Simulation summary

Task: estimate the binary-encounter-Bethe (BEB) theory on Hartree-Fock orbitals with an ωB97M-V threshold result for gaseous SiH3(Me-amd) (name: (N,N'-dimethylacetamidinato)silane) (remark: not checked against measurements).
Answer: total electron-impact ionization cross section at 70 eV 18.0 Å², total electron-impact ionization cross section at 100 eV 17.5 Å², total electron-impact ionization cross section at 200 eV 13.9 Å², total electron-impact ionization cross section at 500 eV 8.10 Å² and total electron-impact ionization cross section at 1000 eV 4.90 Å²

Task: estimate the r2SCAN+rVV10 result for wurtzite-type AlN with magnesium substituted on 8.33% and silicon on 8.33% of the cation sites ((0001) film, biaxial strain ε = +2%, one quasi-random cation arrangement in an Al₄₀Mg₄Si₄N₄₈ cell).
Answer: average Z*_Born(N) for directions perpendicular to c -2.53 e and mean c-axis Born effective charge of N -2.70 e

Q: What does r²SCAN give for a Zn atom (bonded to 4 O; 3.98 Å from the defect) at an O vacancy holding two H (charge +2; as one H on metal and a hydroxyl; the missing O was bonded to 1 In and 3 Zn; nearest metals Zn at 2.0 Å, Zn at 2.3 Å, Zn at 2.4 Å, In at 2.4 Å and Zn at 3.2 Å) in amorphous In-Zn mixed oxide with a molar In-to-Zn ratio of 1:3 (remark: such values missed their lab check; a learned potential made the glass)?
A: The QCC C_Q for Zn-67 is -21.4 MHz and the asymmetry parameter η of the electric field gradient tensor is 0.44.

Q: What does transition-state theory on optB88-vdW//r2SCAN+rVV10 give for tetrakis(dimethylamido)hafnium adsorbed on a full inhibitor layer of ethanethiol (bound by EtSH → C2H5S* + ½ H2; 6.3 per nm²) on bare Ru(0001) (1.57 nm² cell, gas at 10 Pa) (remark: not checked against measurements; with estimated vibrations)?
A: The log10(equilibrium coverage) of the molecularly adsorbed species at 250 °C, as a fraction of sites and with reactions neglected is -8.6.

Task: estimate the HSE06//r2SCAN+rVV10 result for fluorinated bixbyite Y2O3(111), with 9.3 F per nm² (remark: one of several forms of this termination; this level lies at the slab's back; a thin slab's edges, which may be those of its other face).
Answer: energy of the top of the valence band relative to the vacuum level -6.28 eV and CBM energy relative to vacuum -1.83 eV

Task: estimate the ωB97M-V/SMD//B3LYP-D4 result for the third intermediate in the aqueous cleavage of the Si-O bond of Si(OH)3-OSiH3 (a cluster model of SiO2) by water (helped by HF) (3 further explicit waters, etchant at 1 mol/L, associative path; at this point: adduct).
Answer: Si-O Wiberg bond order (bond to the leaving group) 0.34, q_IAO(central Si) 1.88 e and q_IAO(leaving O) -0.85 e

Task: estimate the r²SCAN result for an O atom (neighbours Ga at 1.84 Å (which has 4 O), Ga at 2.10 Å (4 O), In at 2.10 Å (5 O); 2.43 Å from the defect) at an O vacancy (charge +1; the missing O was bonded to 2 In and 1 Ga; nearest metals Ga at 2.0 Å, In at 2.3 Å, In at 2.6 Å, Zn at 2.8 Å and In at 3.1 Å) in a-InGaZnO₄ (cooling rate 270 K/ps) (remark: a learned potential made the glass; this form is never the stable one in HSE06).
Answer: atomic s spin population ρ_s in the PAW sphere 0.008 electrons and p spin population ρ_p inside the atom's PAW sphere 0.034 electrons

Q: What does LDA give for wurtzite-type AlN with strontium substituted on 8.33% and tin on 8.33% of the cation sites (zero stress, one Al₄₀Sr₄Sn₄N₄₈ special quasirandom structure (SQS)) (remark: the same calculation in r2SCAN+rVV10 missed its lab check)?
A: The ion-clamped dielectric constant perpendicular to c is 5.01 and the optical dielectric constant along the c-axis is 5.22.

Q: What does r²SCAN give for an O vacancy holding one H in amorphous In-Ga-Zn oxide (In:Ga:Zn = 1:1:2) (charge 0, with H bonded to Ga at 1.90 Å, Zn at 2.02 Å, In at 2.05 Å, and 2.50 Å from the nearest O) (remark: a learned potential made the glass)?
A: The Bader charge of the hydrogen atom is -0.44 e.

Q: What does r2SCAN+SOC give for L21 Ni₂TiIn (r2SCAN-optimized geometry) (remark: the lattice has imaginary phonons at 295 K in one or more functionals)?
A: The ρ₀λ product (constant mean free path approximation) is 10.4 ×10⁻¹⁶ Ω m².

Q: What does harmonic transition-state theory on r2SCAN+rVV10//rev-vdW-DF2 give for the reaction CH3CH2CH2* → CH3CH2CH* + H* on Al-terminated γ-TiAl(110) (remark: the same calculation in rev-vdW-DF2 missed its lab check on barriers; the slab's lower magnetic state isn't used)?
A: The log10 of the forward rate constant in s⁻¹ at 200 °C is 6.9, the log10 of the forward rate constant in s⁻¹ at 300 °C is 7.9, the log10 of the forward rate constant in s⁻¹ at 400 °C is 8.5 and the log10(k_rev/s⁻¹) at 300 °C, per site at unit coverages is 1.7.

Task: estimate the r2SCAN + Boltzmann transport result for C40 TaSi₂ (P6₂22) (remark: this method missed its lab check).
Answer: a-axis electron mean free path at 295 K, ρλ/ρ_ph 5.16 nm, phonon-limited electron mean free path at 295 K along the c axis, calculated as ρλ divided by the phonon-limited resistivity 10.0 nm, current-weighted electron mean free path along the a axis at 295 K 6.09 nm and c-axis electron mean free path at 295 K (current-weighted average) 13.4 nm

Q: What does rev-vdW-DF2//r2SCAN+rVV10 give for SiMe4 adsorbed on fluorinated monoclinic HfO2(-111), with 18.3 F per nm² (molecular adsorption, coverage 0.76 nm⁻²) (remark: not checked against measurements; the surface is metastable, as it has a lower form; a bond of the surface opens)?
A: The adsorption energy E_ads (negative = exothermic) is -0.31 eV.

Task: estimate the RPBE on r2SCAN geometries result for Fe on Ni's site in NiAl (Pm-3m) (remark: not checked against measurements).
Answer: defect formation energy of dissolved Fe, chemical potentials fixed by bulk Fe and bulk Ni 0.70 eV

Task: estimate the transition-state theory on rev-vdW-DF2//r2SCAN+rVV10 (no better than guessing on published processes) result for the initial uptake of HfCl4 after the inhibitor pyridine (100 Pa; a full layer wherever it stays) on bare Cu(111) versus AlN(0001), with NH₂ on three in four of the top Al atoms and NH₃ on the rest (p_precursor = 10 Pa) (remark: this method missed its lab check on sticking probabilities; first steps on ideal surfaces, not a film's selectivity; the limits are for a further step that takes 1 s or no time; this approach missed its lab check on selectivity; uptake on Cu(111) is rough).
Answer: lower bound on log10 of the ratio of uptake rates, Cu(111) to AlN, at 150 °C -8.0, lower bound on log10 of the ratio of uptake rates, Cu(111) to AlN, at 250 °C -8.6, lower bound on log10 of the ratio of uptake rates, Cu(111) to AlN, at 350 °C -8.9, upper limit of log10 of the uptake rate on Cu(111) over that on AlN at 150 °C 0.8, upper limit of log10 of the uptake rate on Cu(111) over that on AlN at 250 °C 1.6 and upper limit of log10 of the uptake rate on Cu(111) over that on AlN at 350 °C 2.1

Q: What does r2SCAN-D4//ωB97X-D3(BJ) give for the gas-phase dissociative ionization e⁻ + MoO2Cl2(NMe3) → MoOCl2(NMe3)⁺ + O + 2 e⁻ (remark: not checked against measurements)?
A: The thermochemical onset at 0 K is 12.76 eV.